Simulation summary

Compound  Space group  Case  measured  Method  Remark  Formation energy [eV per atom]
IrCoZnGa  F-43m  -  -  DFT-PBEsol  -  -0.27
AuTaBr6  R-3, no. 148  -  -  DFT-r2SCAN  -  -0.88
Mg3LiHg2  P4/mmm, no. 123  -  -  DFT-r2SCAN  -  -0.21
MgRhSi2  P21/m, no. 11  -  -  DFT (LDA)  doubtful: it includes the strain energy of another functional's geometry  -0.52
Mg4Ta2Pd3Pt3  P4/mmm, no. 123  -  -  DFT-PBEsol  -  -0.67
anatase TiO2  I41/amd  -  formation enthalpy = -939.7 kJ/mol (anatase, 298 K)  r2SCAN+D3(BJ)  -  -3.38
Sm2NiZnO6  C2/m, no. 12  -  -  DFT-r2SCAN  doubtful: it includes the strain energy of another functional's geometry  -2.36
InCu2SnBi  C2/m, no. 12  -  -  DFT-PBEsol  -  0.07
Na2CaMnP2O8  P-3m1, no. 164  -  -  revTPSS  doubtful: it includes the strain energy of another functional's geometry  -2.32
V2Nb2Ge3  R-3m, no. 166  -  -  DFT-r2SCAN  doubtful: the run may have ended in a false, metastable or unconverged electronic or spin state  0.03
CdH2F4  Fddd, no. 70  -  -  DFT-r2SCAN  -  -2.03
Pb4CdSe5  R-3m, no. 166  -  -  PET-MAD-S 1.6 (machine-learned potential)  -  -0.67
LaB4C4  P-6m2, no. 187  -  -  SCAN  doubtful: it includes the strain energy of another functional's geometry  -0.20
Y2BiN2  I4/mmm, no. 139  -  -  DFT-HSE06  -  -0.73
ZnLa2MnO6  R-3, no. 148  -  -  optPBE-vdW  -  -2.84
PdTlSe  C2/m, no. 12  -  -  DFT-HSE06  doubtful: it includes the strain energy of another functional's geometry  -0.46
Au2MoO4  Fd-3m  -  -  DFT-PBEsol  -  -0.70
PbBeZn2Te4  P3m1  -  -  DFT-HSE06  -  -0.42
Cu2CaGeSe4  I-42m  -  -  PET-OMat-S (machine-learned potential)  -  -0.62
Cs3OsO4  I4/mmm, no. 139  -  -  DFT-r2SCAN  -  -1.48
Rb2GeBr3Cl2I  Cm  Cm order with 50% unlike pairs  -  DFT (LDA)  doubtful: it includes the strain energy of another functional's geometry  -1.54
NbMo  C2/m, no. 12  -  -  r2SCAN+SOC  -  -0.11
MgAs4O8  P-1, no. 2  -  -  rev-vdW-DF2  -  -1.42
PbBeZnSe3  P3m1, no. 156  -  -  PET-OMat-S (machine-learned potential)  -  -0.52
Cs3H2F  I4/mmm  -  -  PET-MAD-S 1.6 (machine-learned potential)  -  -1.11
Zr5Zn  P4/mmm, no. 123  -  -  DFT-PBEsol  -  -0.08
BaBe2MgB2O6F2  P-3, no. 147  -  -  DFT-r2SCAN  -  -3.20
WCo4Al3  I4/mmm, no. 139  -  -  DFT-PBEsol  -  -0.43
YRu3AlP  P-6m2, no. 187  -  -  DFT-PBEsol  -  -0.56
FeNiCu2  I-4m2, no. 119  -  -  DFT-PBEsol  -  0.08
Ti2RuGe2  P4/mbm, no. 127  -  -  DFT-PBEsol  -  -0.64
FeMgIn3  Pm-3m, no. 221  -  -  OFR2  not the ground state; doubtful: it includes the strain energy of another functional's geometry  0.26